Relaxed structures from a DFT study of Te on Sb's site at the Sb core of the 90° Shockley partial in AlSb (F-43m)

They can include metastable forms and reference structures, such as a clean host or a free molecule. Learned potentials proposed many of the starting structures, and made any amorphous part.

The defect in the dipole's cell (Al288Sb287Te, charge -3), relaxed in r2SCAN:
576
Lattice="21.3824 -21.4636 0.0156 23.9224 21.4636 -0.0279 0 0 17.4789" pbc="T T T"
Sb 22.259 -18.341 0.039
Al 24.754 -17.441 0.034
Sb 24.639 -14.764 0.022
Sb 17.093 -14.728 0.022
Al 19.615 -13.842 0.025
Al 27.124 -13.828 0.011
Sb 11.961 -11.178 0.023
Sb 19.567 -11.16 0.019
Sb 27.079 -11.17 0.006
Al 22.092 -10.275 0.015
Sb 22.117 -7.596 0.014
Al 32.089 -6.793 0.005
Al 9.365 -6.676 0.025
Al 17.086 -6.684 0.01
Al 24.641 -6.7 0.008
Sb 32.078 -4.152 0.013
Sb 9.271 -3.995 0.031
Sb 17.216 -4.007 0.005
Sb 24.765 -4.022 0.005
Sb 39.437 -4.049 0.021
Al 34.555 -3.256 0.033
Al 4.172 -3.131 0.032
Al 19.783 -3.116 0.012
Al 27.301 -3.127 -0.001
Sb 20.167 -0.455 0.012
Sb 41.632 -0.443 0.02
Al 30.422 0.341 -0.006
Al 22.705 0.461 0.014
Al 39.102 0.478 0.022
Sb 30.77 3.028 -0.013
Sb 8.316 3.119 -0.003
Sb 23.044 3.129 0.008
Sb 38.629 3.139 0.01
Sb 15.644 3.269 -0.002
Al 33.404 3.849 0.021
Al 25.599 4.018 0.012
Al 18.133 4.103 0.004
Al 41.144 4.053 0.004
Sb 33.368 6.582 0.008
Sb 25.703 6.7 0.006
Sb 18.203 6.761 -0.003
Al 20.706 7.638 -0.001
Al 28.25 7.57 0.011
Al 35.892 7.57 0.003
Sb 20.718 10.307 -0.002
Sb 28.272 10.259 0.005
Al 30.808 11.149 0.006
Al 15.713 11.152 -0.003
Al 23.228 11.193 -0.001
Sb 15.678 13.807 0.008
Sb 30.77 13.841 0
Sb 23.179 13.867 0
Al 18.157 14.745 0
Al 25.694 14.754 0
Sb 25.58 17.43 0.002
Al 20.526 18.341 0.002
Te 34.286 -0.59 0.055
Sb 3.812 -0.46 0.123
Al 8.663 0.428 0.078
Al 1.268 0.453 0.069
Al 15.091 0.684 0.327
Al 12.731 0.669 1.413
Sb 13.314 -3.891 2.029
Al 13.254 -6.597 2.126
Sb 11.948 3.179 2.067
Al 9.483 7.643 2.126
Sb 18.498 -18.315 2.225
Al 21.007 -17.425 2.224
Sb 20.879 -14.749 2.21
Sb 28.375 -14.724 2.179
Al 23.388 -13.863 2.205
Al 15.806 -13.84 2.212
Sb 23.334 -11.189 2.198
Sb 30.831 -11.17 2.168
Sb 15.771 -11.147 2.199
Al 18.306 -10.255 2.207
Al 25.84 -10.292 2.196
Al 33.348 -10.325 2.179
Al 10.696 -10.243 2.212
Sb 33.323 -7.68 2.184
Sb 18.333 -7.569 2.211
Sb 25.849 -7.629 2.193
Sb 10.703 -7.526 2.205
Al 28.359 -6.757 2.184
Al 35.808 -6.769 2.199
Al 20.875 -6.688 2.202
Sb 28.426 -4.104 2.187
Sb 35.756 -4.112 2.228
Sb 5.491 -4.008 2.224
Sb 21.007 -4.008 2.208
Al 30.911 -3.191 2.208
Al 15.959 -3.061 2.168
Al 23.557 -3.105 2.194
Al 38.199 -3.135 2.208
Sb 31.423 -0.616 2.244
Sb 37.933 -0.46 2.214
Sb 23.94 -0.442 2.194
Al 26.536 0.432 2.163
Al 19.035 0.458 2.222
Al 42.815 0.479 2.21
Sb 34.787 3.006 2.195
Sb 4.618 3.112 2.203
Sb 19.303 3.134 2.189
Sb 26.879 3.106 2.179
Al 29.486 3.936 2.186
Al 21.818 4.039 2.192
Al 37.301 4.004 2.199
Al 7.076 4.078 2.154
Al 14.393 4.16 2.153
Sb 29.533 6.643 2.181
Sb 21.929 6.718 2.186
Sb 37.204 6.697 2.189
Sb 14.458 6.801 2.18
Al 32.092 7.52 2.194
Al 16.967 7.634 2.184
Al 24.453 7.61 2.187
Sb 32.102 10.24 2.185
Sb 16.967 10.29 2.183
Sb 24.482 10.291 2.187
Al 19.463 11.192 2.184
Al 27.01 11.18 2.187
Sb 19.411 13.859 2.187
Sb 26.975 13.865 2.189
Al 21.908 14.757 2.185
Al 29.502 14.769 2.19
Sb 21.787 17.429 2.187
Al 24.28 18.328 2.185
Sb 23.953 21.003 2.202
Al 8.014 -3.048 2.257
Sb 16.543 -0.442 2.26
Al 35.373 0.349 2.294
Al 5.115 0.455 2.285
Sb 7.716 -0.372 2.432
Sb 12.771 -0.403 3.943
Sb 14.499 -7.515 4.349
Al 12.157 -3.001 4.274
Sb 15.561 3.12 4.316
Al 10.747 4.122 4.277
Sb 10.73 6.777 4.296
Sb 22.262 -18.338 4.411
Al 24.76 -17.438 4.405
Sb 24.636 -14.766 4.391
Sb 17.094 -14.738 4.397
Al 27.134 -13.865 4.38
Al 19.614 -13.85 4.397
Sb 11.962 -11.185 4.393
Sb 19.57 -11.17 4.387
Sb 27.079 -11.2 4.377
Al 22.092 -10.282 4.384
Al 29.582 -10.315 4.36
Al 14.487 -10.226 4.375
Sb 29.57 -7.666 4.369
Sb 22.119 -7.605 4.381
Al 32.082 -6.829 4.374
Al 17.062 -6.651 4.393
Al 24.638 -6.701 4.377
Al 9.447 -6.553 4.397
Sb 32.082 -4.205 4.366
Sb 17.157 -3.962 4.402
Sb 24.76 -4.028 4.379
Sb 39.441 -4.044 4.393
Sb 9.478 -3.819 4.405
Al 34.52 -3.198 4.402
Al 4.139 -3.14 4.398
Al 19.747 -3.097 4.386
Al 27.289 -3.134 4.374
Sb 34.144 -0.576 4.426
Sb 3.777 -0.467 4.404
Sb 27.678 -0.478 4.389
Sb 41.635 -0.44 4.402
Al 30.262 0.342 4.393
Al 15.27 0.433 4.417
Al 1.243 0.453 4.407
Al 22.698 0.46 4.39
Al 39.099 0.471 4.409
Sb 30.744 3.019 4.378
Sb 23.056 3.129 4.369
Sb 38.62 3.134 4.393
Sb 8.254 3.254 4.37
Al 33.392 3.818 4.383
Al 18.062 4.025 4.366
Al 25.611 4.017 4.358
Al 41.136 4.044 4.386
Sb 33.365 6.561 4.371
Sb 18.172 6.702 4.367
Sb 25.718 6.705 4.362
Al 20.678 7.607 4.37
Al 28.266 7.584 4.356
Al 35.887 7.562 4.374
Al 13.223 7.654 4.361
Sb 13.21 10.297 4.359
Sb 20.701 10.283 4.37
Sb 28.299 10.282 4.362
Al 15.716 11.165 4.363
Al 23.212 11.179 4.37
Al 30.838 11.194 4.364
Sb 15.679 13.817 4.363
Sb 23.163 13.855 4.373
Sb 30.838 13.907 4.365
Al 25.677 14.744 4.371
Al 18.158 14.752 4.372
Sb 25.553 17.42 4.374
Al 20.53 18.344 4.376
Sb 20.137 -0.435 4.456
Al 8.834 0.664 4.714
Al 11.192 0.657 5.796
Sb 11.926 3.171 6.443
Sb 30.83 -11.189 6.54
Sb 13.304 -3.889 6.548
Al 35.423 0.422 6.501
Al 26.434 0.459 6.536
Sb 26.85 3.122 6.547
Al 14.417 4.05 6.515
Al 21.806 4.02 6.548
Al 29.443 3.979 6.528
Sb 14.445 6.718 6.528
Sb 29.516 6.673 6.545
Al 32.079 7.53 6.54
Al 9.487 7.621 6.497
Al 16.944 7.614 6.547
Al 24.452 7.594 6.546
Sb 32.096 10.247 6.547
Sb 24.479 10.276 6.55
Al 27.007 11.161 6.547
Sb 26.964 13.844 6.55
Al 29.489 14.742 6.545
Sb 18.486 -18.326 6.608
Al 20.997 -17.434 6.599
Sb 20.873 -14.755 6.586
Sb 28.369 -14.725 6.58
Al 23.385 -13.866 6.579
Al 15.801 -13.843 6.576
Sb 15.768 -11.151 6.556
Sb 23.333 -11.189 6.571
Al 18.304 -10.268 6.569
Al 25.841 -10.288 6.558
Al 33.339 -10.325 6.559
Al 10.694 -10.249 6.575
Sb 33.317 -7.687 6.561
Sb 18.335 -7.587 6.562
Sb 25.853 -7.619 6.562
Sb 10.701 -7.532 6.578
Al 35.81 -6.796 6.565
Al 20.873 -6.701 6.564
Al 28.367 -6.741 6.554
Al 13.248 -6.599 6.554
Sb 35.756 -4.157 6.551
Sb 28.446 -4.079 6.563
Sb 5.465 -4.043 6.569
Sb 21 -4.025 6.558
Al 30.964 -3.232 6.563
Al 7.976 -3.073 6.57
Al 23.542 -3.118 6.559
Al 38.183 -3.148 6.577
Al 15.915 -3.03 6.609
Sb 31.453 -0.62 6.603
Sb 23.903 -0.455 6.563
Sb 37.939 -0.474 6.596
Al 4.899 0.441 6.626
Al 18.823 0.463 6.627
Al 42.802 0.464 6.614
Sb 4.61 3.119 6.578
Sb 19.277 3.122 6.556
Sb 34.773 3.051 6.586
Al 37.295 4.007 6.585
Al 7.078 4.08 6.582
Sb 21.925 6.703 6.551
Sb 37.201 6.698 6.563
Sb 16.954 10.279 6.55
Al 19.453 11.186 6.554
Sb 19.403 13.856 6.56
Al 21.902 14.76 6.559
Sb 21.785 17.433 6.567
Al 24.28 18.334 6.566
Sb 23.978 21.014 6.591
Sb 7.386 -0.45 6.668
Sb 16.212 -0.358 6.777
Sb 11.156 -0.431 8.308
Sb 34.22 -0.676 8.546
Al 11.787 -3.032 8.636
Al 10.759 4.105 8.64
Sb 27.071 -11.178 8.747
Al 14.488 -10.269 8.745
Al 29.581 -10.317 8.725
Sb 29.566 -7.668 8.736
Sb 14.527 -7.572 8.717
Al 17.079 -6.69 8.75
Al 24.63 -6.706 8.748
Sb 32.089 -4.217 8.748
Sb 17.208 -4.012 8.744
Al 34.548 -3.285 8.738
Al 19.773 -3.12 8.748
Al 27.269 -3.124 8.737
Sb 20.151 -0.458 8.743
Sb 27.594 -0.459 8.729
Al 30.156 0.387 8.671
Al 22.681 0.464 8.732
Sb 8.318 3.117 8.735
Sb 23.04 3.13 8.739
Sb 30.679 3.051 8.719
Sb 15.646 3.27 8.736
Al 33.312 3.866 8.735
Al 25.593 4.021 8.731
Al 18.136 4.102 8.742
Sb 33.335 6.593 8.732
Sb 25.702 6.702 8.736
Sb 10.722 6.757 8.68
Sb 18.204 6.761 8.736
Al 13.227 7.612 8.712
Al 20.709 7.635 8.737
Al 28.249 7.573 8.733
Al 35.87 7.553 8.744
Sb 13.214 10.26 8.714
Sb 20.718 10.305 8.738
Sb 28.271 10.261 8.737
Al 30.809 11.143 8.737
Al 15.71 11.16 8.737
Al 23.23 11.189 8.737
Sb 15.665 13.816 8.747
Sb 30.771 13.837 8.736
Sb 23.179 13.863 8.74
Al 25.694 14.749 8.74
Al 18.144 14.753 8.743
Sb 25.58 17.425 8.743
Al 20.505 18.342 8.748
Sb 22.262 -18.345 8.784
Al 24.755 -17.443 8.776
Sb 24.637 -14.768 8.763
Sb 17.072 -14.75 8.768
Al 19.597 -13.856 8.769
Al 27.121 -13.834 8.752
Sb 11.953 -11.191 8.765
Sb 19.557 -11.172 8.76
Al 22.082 -10.283 8.756
Sb 22.107 -7.604 8.755
Al 32.077 -6.845 8.751
Al 9.365 -6.676 8.764
Sb 9.272 -3.995 8.77
Sb 24.743 -4.03 8.751
Sb 39.415 -4.047 8.772
Al 4.173 -3.135 8.772
Sb 41.554 -0.452 8.785
Al 1.27 0.448 8.818
Al 8.666 0.427 8.817
Sb 38.59 3.079 8.769
Al 41.101 4.028 8.764
Sb 3.813 -0.464 8.866
Al 38.964 0.389 8.894
Al 15.096 0.683 9.064
Al 12.735 0.668 10.152
Sb 13.313 -3.892 10.769
Sb 11.951 3.177 10.806
Sb 20.876 -14.752 10.949
Sb 28.374 -14.73 10.918
Al 15.75 -13.897 10.95
Al 23.386 -13.861 10.944
Sb 15.744 -11.189 10.938
Sb 23.336 -11.185 10.937
Sb 30.83 -11.183 10.906
Al 33.352 -10.358 10.918
Al 18.282 -10.282 10.946
Al 25.844 -10.282 10.935
Sb 33.33 -7.722 10.917
Sb 25.858 -7.613 10.932
Sb 10.701 -7.527 10.945
Al 35.796 -6.764 10.946
Al 20.858 -6.702 10.941
Al 28.372 -6.729 10.919
Al 13.251 -6.599 10.866
Sb 28.456 -4.059 10.918
Sb 20.983 -4.021 10.949
Al 30.97 -3.184 10.91
Al 15.957 -3.062 10.909
Al 23.527 -3.114 10.934
Al 38.194 -3.058 10.949
Sb 31.237 -0.511 10.891
Sb 23.844 -0.444 10.945
Al 26.393 0.465 10.913
Al 42.794 0.458 10.945
Sb 34.561 2.963 10.946
Sb 4.622 3.109 10.942
Sb 19.306 3.132 10.929
Sb 26.837 3.124 10.924
Al 37.196 3.866 10.937
Al 21.822 4.036 10.933
Al 29.433 3.976 10.916
Al 7.078 4.073 10.893
Al 14.396 4.159 10.893
Sb 37.137 6.598 10.927
Sb 21.932 6.715 10.926
Sb 29.513 6.67 10.923
Sb 14.46 6.799 10.921
Al 32.077 7.525 10.931
Al 9.483 7.633 10.865
Al 16.967 7.637 10.923
Al 24.457 7.606 10.926
Sb 32.096 10.243 10.926
Sb 16.964 10.294 10.923
Sb 24.484 10.287 10.926
Al 19.462 11.191 10.923
Al 27.012 11.174 10.926
Sb 19.406 13.858 10.924
Sb 26.977 13.859 10.928
Al 21.904 14.754 10.924
Al 29.505 14.763 10.928
Sb 21.782 17.423 10.923
Al 24.275 18.323 10.923
Sb 23.941 20.997 10.941
Sb 18.496 -18.33 10.961
Al 21.001 -17.428 10.962
Al 10.692 -10.245 10.951
Sb 18.316 -7.591 10.95
Sb 35.762 -4.109 10.958
Sb 5.494 -4.013 10.962
Al 8.016 -3.05 10.996
Sb 37.538 -0.481 10.969
Sb 16.545 -0.443 11.001
Al 33.829 0.344 10.979
Al 5.123 0.453 11.023
Al 19.037 0.456 10.964
Sb 7.721 -0.374 11.171
Sb 12.774 -0.403 12.684
Al 12.158 -3 13.014
Al 39.007 0.4 12.997
Al 10.749 4.12 13.017
Sb 10.732 6.774 13.037
Sb 22.268 -18.341 13.143
Al 24.764 -17.439 13.14
Sb 17.078 -14.755 13.128
Sb 24.636 -14.767 13.128
Al 19.601 -13.859 13.131
Al 27.133 -13.869 13.117
Sb 11.956 -11.195 13.13
Sb 19.562 -11.179 13.124
Sb 27.075 -11.204 13.114
Al 22.085 -10.287 13.122
Al 29.578 -10.328 13.095
Al 14.48 -10.235 13.112
Sb 29.559 -7.679 13.1
Sb 22.113 -7.61 13.119
Sb 14.495 -7.522 13.087
Al 32.078 -6.886 13.092
Al 17.057 -6.657 13.132
Al 24.632 -6.704 13.114
Al 9.447 -6.553 13.136
Sb 32.067 -4.262 13.073
Sb 17.15 -3.967 13.143
Sb 24.748 -4.031 13.112
Sb 39.433 -4.046 13.114
Sb 9.479 -3.819 13.145
Al 4.141 -3.143 13.135
Al 19.739 -3.101 13.131
Al 27.272 -3.133 13.1
Sb 3.783 -0.47 13.138
Sb 27.559 -0.463 13.107
Sb 41.585 -0.449 13.122
Al 30.086 0.412 13.057
Al 1.252 0.451 13.132
Sb 15.562 3.12 13.058
Sb 23.051 3.131 13.121
Sb 30.675 3.056 13.122
Sb 38.598 3.084 13.107
Sb 8.255 3.252 13.11
Al 33.317 3.862 13.143
Al 18.065 4.023 13.106
Al 25.603 4.025 13.119
Al 41.11 4.026 13.104
Sb 33.337 6.589 13.135
Sb 18.173 6.7 13.106
Sb 25.715 6.71 13.112
Al 35.874 7.55 13.108
Al 13.226 7.648 13.104
Al 20.681 7.604 13.11
Al 28.263 7.588 13.114
Sb 13.212 10.291 13.105
Sb 20.702 10.28 13.108
Sb 28.297 10.284 13.111
Al 15.715 11.169 13.107
Al 23.214 11.175 13.11
Al 30.838 11.192 13.11
Sb 15.674 13.823 13.108
Sb 23.165 13.851 13.11
Sb 30.838 13.906 13.107
Al 25.679 14.74 13.11
Al 18.155 14.755 13.108
Sb 25.556 17.416 13.11
Al 20.523 18.343 13.108
Al 34.504 -3.305 13.164
Sb 20.122 -0.437 13.211
Al 15.274 0.433 13.16
Al 22.675 0.464 13.164
Sb 34.052 -0.685 13.498
Al 8.836 0.663 13.454
Al 11.193 0.656 14.537
Sb 31.423 -0.658 15.07
Sb 11.925 3.17 15.185
Al 9.489 7.624 15.236
Sb 18.491 -18.324 15.321
Al 21.001 -17.432 15.325
Sb 20.875 -14.753 15.318
Sb 28.371 -14.723 15.318
Al 23.387 -13.865 15.314
Al 15.803 -13.843 15.31
Sb 15.769 -11.151 15.293
Sb 23.334 -11.189 15.308
Sb 30.832 -11.185 15.278
Al 18.305 -10.267 15.307
Al 25.842 -10.289 15.296
Al 33.341 -10.32 15.301
Al 10.695 -10.248 15.314
Sb 33.318 -7.677 15.303
Sb 18.336 -7.586 15.3
Sb 25.852 -7.621 15.297
Sb 10.7 -7.532 15.316
Al 28.367 -6.75 15.287
Al 35.815 -6.796 15.319
Al 20.875 -6.7 15.303
Al 13.248 -6.599 15.293
Sb 28.434 -4.088 15.282
Sb 35.768 -4.144 15.332
Sb 5.465 -4.042 15.309
Sb 21.004 -4.024 15.299
Sb 13.303 -3.889 15.288
Al 30.957 -3.282 15.251
Al 7.976 -3.072 15.31
Al 23.547 -3.116 15.302
Al 38.204 -3.149 15.308
Sb 23.919 -0.454 15.324
Sb 37.976 -0.47 15.293
Al 26.458 0.459 15.328
Al 42.816 0.469 15.3
Sb 34.783 3.045 15.313
Sb 4.611 3.12 15.316
Sb 19.276 3.122 15.3
Sb 26.851 3.123 15.308
Al 21.805 4.022 15.299
Al 29.443 3.974 15.317
Al 37.312 4.008 15.293
Al 7.078 4.081 15.321
Al 14.417 4.05 15.256
Sb 14.445 6.718 15.273
Sb 21.924 6.705 15.295
Sb 29.518 6.67 15.306
Sb 37.202 6.698 15.293
Al 32.077 7.537 15.314
Al 16.945 7.611 15.286
Al 24.45 7.597 15.296
Sb 16.957 10.276 15.288
Sb 24.479 10.278 15.294
Sb 32.095 10.252 15.299
Al 19.455 11.184 15.292
Al 27.006 11.162 15.294
Sb 26.964 13.845 15.292
Sb 19.407 13.855 15.292
Al 29.489 14.743 15.286
Al 21.906 14.759 15.295
Sb 21.789 17.432 15.295
Al 24.285 18.334 15.298
Sb 23.988 21.014 15.311
Al 15.914 -3.03 15.352
Sb 7.386 -0.45 15.407
Al 4.899 0.442 15.362
Al 35.479 0.427 15.412
Al 18.821 0.464 15.381
Sb 16.21 -0.358 15.522
Sb 11.152 -0.432 17.049
Al 11.787 -3.031 17.376
Sb 27.783 -0.476 17.435
Al 10.758 4.108 17.38
Sb 10.721 6.761 17.421
Al 14.498 -10.258 17.482
Al 29.59 -10.302 17.463
Sb 14.532 -7.563 17.455
Sb 29.581 -7.649 17.474
Al 13.225 7.62 17.454
Sb 13.211 10.271 17.46
